Simulation summary

In substituting for Si (In_Si) in 4H-silicon carbide in P6_3mc (on the hexagonal site of Si, net spin 1 μB at charge 0 and 0 μB at charge -1) was studied in HISS (remark: such barriers missed their lab check, and real ones can be far lower), where its hole capture barrier from Marcus theory (initial charge state -1) equals 0.02 eV.
Within DFT-r2SCAN, O at an interstitial site (O_i) in beta-silicon nitride (net spin 1 μB at charge -1 and 0 μB at charge -2) (remark: one charge is never the lowest (negative U); the carrier changes its orbital on the way; one vibration describes it poorly; from an extrapolated curve; such barriers missed their lab check, and real ones can be far lower) is found to have an electron capture barrier from Marcus theory (initial charge state -1) of 0.13 eV, a classical hole capture barrier at charge -2 from the configuration coordinate diagram of 0.05 eV and a hole capture barrier from Marcus theory (initial charge state -2) of 0.01 eV.
A substitutional Ag atom (Ag_Si) in diamond cubic silicon in Fd-3m (net spin 1 μB at charge 0 and 2 μB at charge -1) was studied in HISS (remark: the spin is unsure; the carrier changes its orbital on the way; such barriers missed their lab check, and real ones can be far lower), where its electron capture barrier from Marcus theory (initial charge state 0) equals 0.43 eV.
A vacancy of O next to a vacancy of O in wurtzite ZnO in P63mc (net spin 1 μB at charge +3 and 0 μB at charge +2) was studied in DFT-r2SCAN (remark: one charge is never the lowest (negative U); the pair isn't bound at some charges; one charge would lose its carrier to a band; from an extrapolated curve; such barriers missed their lab check, and real ones can be far lower), where its electron capture barrier from Marcus theory (initial charge state +3) equals 0.27 eV and its hole capture barrier from Marcus theory (initial charge state +2) equals 0.52 eV.
Within HISS, Re on Zr's site in monoclinic ZrO2 in P21/c (net spin 1 μB at charge +2 and 2 μB at charge +1) (remark: the host also self-traps holes; such barriers missed their lab check, and real ones can be far lower) is found to have a hole capture barrier from Marcus theory (initial charge state +1) of 0.32 eV.
Within DFT-r2SCAN, a H–F defect pair (H_i–F_i) in monoclinic hafnium oxide (net spin 1 μB at charge +1 and 0 μB at charge 0) (remark: from an extrapolated curve; such barriers missed their lab check, and real ones can be far lower) is found to have an electron capture barrier from Marcus theory (initial charge state +1) of 1.60 eV.
A vacancy–Sn defect pair (Va_O–Sn_Ga) in IGZO in P2/m (with its cations ordered, on the O site with 2 Ga + 2 Zn neighbours at a mean 1.99 Å, net spin 0 μB at charge +3 and 1 μB at charge +2, in a metastable form at charge +3) was studied in DFT-r2SCAN (remark: one charge is never the lowest (negative U); the pair isn't bound at some charges; one charge would lose its carrier to a band; the carrier changes its orbital on the way; such barriers missed their lab check, and real ones can be far lower), where its electron capture barrier from Marcus theory (initial charge state +3) equals 0.13 eV, its classical hole capture barrier at charge +2 from the configuration coordinate diagram equals 0.33 eV and its hole capture barrier from Marcus theory (initial charge state +2) equals 0.31 eV.
Within DFT-r2SCAN, Ni on Al's site in wurtzite AlN in P63mc (net spin 2 μB at charge +1 and 3 μB at charge 0) (remark: from an extrapolated curve; such barriers missed their lab check, and real ones can be far lower) is found to have a hole capture barrier from Marcus theory (initial charge state 0) of 0.07 eV.
Within DD-r2SCAN, Au substituting for In (Au_In) in zincblende indium phosphide (net spin 2 μB at charge 0 and 1 μB at charge -1) (remark: the spin is unsure; such barriers missed their lab check, and real ones can be far lower) is found to have an electron capture barrier from Marcus theory (initial charge state 0) of 1.21 eV and a hole capture barrier from Marcus theory (initial charge state -1) of 0.30 eV.
Within HISS, Ag substituting for Ga (Ag_Ga) in wurtzite gallium nitride (net spin 2 μB at charge 0 and 1 μB at charge -1) (remark: such barriers missed their lab check, and real ones can be far lower) is found to have a hole capture barrier from Marcus theory (initial charge state -1) of 0.58 eV.
Pt substituting for Hf (Pt_Hf) in ordered Hf0.5Zr0.5O2 in Pc (net spin 0 μB at charge 0 and 1 μB at charge -1) was studied in HISS (remark: such barriers missed their lab check, and real ones can be far lower), where its electron capture barrier from Marcus theory (initial charge state 0) equals 0.20 eV.
Within HISS, Ca on Al's site in α-Al2O3 in R-3c (net spin 3 μB at charge +2 and 2 μB at charge +1) (remark: the spin is unsure; from an extrapolated curve; such barriers missed their lab check, and real ones can be far lower) is found to have a hole capture barrier from Marcus theory (initial charge state +1) of 0.15 eV.
Within DFT-HSE06, a vacancy–Hf defect pair (Va_O–Hf_Si) in low quartz (silica) (net spin 0 μB at charge +2 and 1 μB at charge +1, in a metastable form at charge +1) (remark: it has rearranged away from the named sites; one charge is never the lowest (negative U); an unsure charge correction; one vibration describes it poorly; such barriers missed their lab check, and real ones can be far lower) is found to have a hole capture barrier from Marcus theory (initial charge state +1) of 1.15 eV.
Within DFT-HSE06, a vacancy–B defect pair (Va_Si–B_Ge) in zincblende Si0.5Ge0.5 (an ordered alloy, net spin 2 μB at charge -1 and 1 μB at charge -2) (remark: the spin is unsure; the pair isn't bound at some charges; such barriers missed their lab check, and real ones can be far lower) is found to have an electron capture barrier from Marcus theory (initial charge state -1) of 0.01 eV and a hole capture barrier from Marcus theory (initial charge state -2) of 0.77 eV.
Within DFT-HSE06, a vacant La site (Va_La) in hexagonal lanthanum oxide in P-3m1 (net spin 1 μB at charge -2 and 0 μB at charge -3) (remark: one charge is never the lowest (negative U); from an extrapolated curve; such barriers missed their lab check, and real ones can be far lower) is found to have an electron capture barrier from Marcus theory (initial charge state -2) of 1.63 eV.
Within DD-r2SCAN, Li substituting for In (Li_In) in cubic indium oxide (on the In site with 6 O neighbours at a mean 2.19 Å, net spin 1 μB at charge -1 and 0 μB at charge -2) (remark: one charge is never the lowest (negative U); the host also self-traps holes; such barriers missed their lab check, and real ones can be far lower) is found to have a hole capture barrier from Marcus theory (initial charge state -2) of 0.12 eV.